* SnTiS2Se2 (P2/m), atomically thin sheet, 2 layers: DFT-PBEsol density of states within about 0.2 eV of the Fermi level 0.249 states/eV per atom
* CoFe, (001) film, about 8 Å thick ({110} on the underlying cubic axes), with Ru for the outermost Fe: revPBE density of states within about 0.2 eV of the Fermi level 1.668 states/eV per atom, spin polarisation near the Fermi level -32.61 %, largest spin moment on one atom 1.770 μB
* MoWTa (Fmm2), (100)-oriented surface, 4.8 Å film: DFT-PBEsol density of states within about 0.2 eV of the Fermi level 1.396 states/eV per atom
* Co, (110) thin film, about 8 Å thick, with Cu for the outermost Co: DFT-r2SCAN density of states within about 0.2 eV of the Fermi level 0.817 states/eV per atom, spin polarisation near the Fermi level -57.26 %, largest spin moment on one atom 1.925 μB